DFT results

Interstitial chromium (Crᵢ) in silicon (Si) (in the growth that favours it most) was studied in r²SCAN with HSE06 band edges, where its defect formation energy E^f for a mid-gap Fermi level equals 2.37 eV.
Within r²SCAN with HSE06 band edges, interstitial hydrogen (Hᵢ) in half-Heusler PtDySb (remark: 4f levels left out) is found to have a charge-state transition level (1+/1-) referenced to the VBM of 0.22 eV and a charge-state transition level (1+/1-) under the CBM of 0.55 eV.
A magnesium vacancy (VMg) in monoclinic Mg₂Si₂AsP₃ in C2 was studied in DD-RSH-CAM (remark: further charges may be stable), where its charge-state transition level (4+/3+) referenced to the VBM equals 0.35 eV, its charge-state transition level (4+/3+) under the CBM equals 1.74 eV, its charge-state transition level (3+/0) referenced to the VBM equals 0.43 eV, its charge-state transition level (3+/0) under the CBM equals 1.67 eV, its charge-state transition level (0/1-) referenced to the VBM equals 0.75 eV and its charge-state transition level (0/1-) under the CBM equals 1.34 eV.
Within r²SCAN, tetragonal SnBe₂GeP₄ in I4̄ is found to have a nearest-neighbour Be–P distance of 2.18 Å, a nearest-neighbour Ge–P distance of 2.35 Å and a nearest-neighbour Sn–P distance of 2.49 Å.
A (100)-oriented surface of orthorhombic potassium chlorate (KClO₃) in Pnma (2 O termination above K) was studied in r²SCAN, where its γ_surf equals 0.15 J m-2.
Within r²SCAN, the tetragonal V₄SiSb₂ (101) surface in I4/mcm (V termination above Sb) is found to have a sphere-integrated magnetisation of the outermost vanadium atoms of 2.07 Bohr magnetons.
the tetragonal InIr₂Nb₂Sb (001) surface in I4̄2d (Nb₂InSb termination above 2 Ir) was studied in r²SCAN, where its E_vac − EF equals 4.07 eV.
An antimony vacancy (VSb) in rhombohedral AlZnSbTe in R3m was studied in HSE06 (remark: further charges may be stable), where its charge-state transition level (3+/1+) referenced to the VBM equals 0.18 eV, its charge-state transition level (3+/1+) under the CBM equals 1.87 eV, its charge-state transition level (1+/1-) referenced to the VBM equals 0.82 eV, its charge-state transition level (1+/1-) under the CBM equals 1.23 eV, its charge-state transition level (1-/3-) referenced to the VBM equals 1.47 eV and its charge-state transition level (1-/3-) under the CBM equals 0.58 eV.
Within r²SCAN, migration of the indium interstitial in zinc-blende ZnS (triply positive) (remark: In r2SCAN a form with the displaced host atom further from the guest, or the host further rearranged, lies up to 0.3 eV below the lowest compact form; this method missed its lab check) is found to have a migration energy for three-dimensional diffusion of 1.56 eV.
Within r²SCAN, the monoclinic Ir₃NiO₆ (111̄) surface in P2/m (O termination above 2 O) is found to have a mean tensile surface stress (τ11 + τ22)/2 of 1.8 N/m.
A self-trapped hole (STH) in tetragonal ordered Hf₀.₇₅Ti₀.₂₅O₂ in I4̄2m was studied in r²SCAN, where its EST equals 0.51 eV, its energy level above the valence band maximum equals 1.71 eV, its energy cost of the lattice distortion equals 1.20 eV and its hopping barrier equals 0.27 eV.
Within r²SCAN, the (001) surface of YIrSi2 in Immm (ending in YSi2 over 2 Ir) is found to have an E_vac − EF of 3.52 eV.
Within r²SCAN+U, the (11-2) surface of Fe2TiO5 in C2/c (ending in O over O, from the bulk band edges) is found to have a CBM depth below vacuum of 4.89 eV.
Within r²SCAN+rVV10, the orthorhombic GaSr₃P₃ (201) surface in Cmce (Sr termination above P, P, Sr and Ga, from the bulk band edges) is found to have a CBM depth below vacuum of 2.98 eV.
Within r²SCAN, S on O's site next to a vacancy of O in monoclinic HfO2 in P21/c (remark: S_O–v_O(+8) is lower with its parts further apart; S_O–v_O(+8) has rearranged away from the named sites; S_O–v_O(+8) may not be converged; S_O–v_O(+6) is lower with its parts further apart; S_O–v_O(+6) has rearranged away from the named sites; S_O–v_O(+6) may not be converged; the host may rearrange around S_O–v_O(+6); the host may rearrange around S_O–v_O(+8); a level of S_O–v_O may be missing) is found to have a charge-state transition level (8+/6+) referenced to the VBM of -0.16 eV.
Within HSE06, the stannite CZTS (101) surface (half a layer of Zn termination above S, from the bulk band edges) is found to have a CBM depth below vacuum of 4.54 eV.
An oxygen vacancy complexed with interstitial hydrogen (V_O–Hᵢ) in hexagonal lanthanum oxide in P3̄m1 was studied in r²SCAN, where its charge-state transition level (2-/3-) referenced to the VBM equals 4.26 eV.
Within r²SCAN, a neutral germanium vacancy (VGe) in orthorhombic Ru₂Ge₃ (site 8d at 0.17 0.07 0.59, Ge-rich) is found to have an energy of formation with atoms fixed at their unrelaxed positions of 3.37 eV and a change in net magnetic moment of 0.0 Bohr magnetons.
Migration of the arsenic interstitial in corundum alumina (singly negative) was studied in r²SCAN (remark: this method missed its lab check), where its migration energy for three-dimensional diffusion equals 1.33 eV.
A neutral nitrogen vacancy (Vac_N) in orthorhombic V₃PN in Cmcm (N-rich) was studied in r²SCAN, where its energy of formation with atoms fixed at their unrelaxed positions equals 2.81 eV.
Within r²SCAN with HSE06 band edges, a nitrogen-on-oxygen substitution (NO) in monoclinic silver monofluorophosphate (Ag₂PO₃F) in C2/c (site 8f at 0.18 0.34 0.32, in the growth that favours it most) (remark: further charges may be stable) is found to have a defect formation energy E^f for a mid-gap Fermi level of 3.80 eV.
Al on Mg's site in MgGa2SiN4 in I-42m (in the growth that favours it most) was studied in r²SCAN with HSE06 band edges, where its defect formation energy E^f for a mid-gap Fermi level equals -0.54 eV.
Within r²SCAN+U, the HTT NiLa₂O₄ (103) surface (half a layer of O termination above O and La, from the bulk band edges) is found to have a CBM depth below vacuum of 2.91 eV.
Within r²SCAN with HSE06 band edges, a nitrogen-on-oxygen substitution (NO) in HP-clinoenstatite magnesium metasilicate (site 8f at 0.15 0.44 0.58, in the growth that favours it most) (remark: further charges may be stable) is found to have a defect formation energy E^f for a mid-gap Fermi level of 1.32 eV.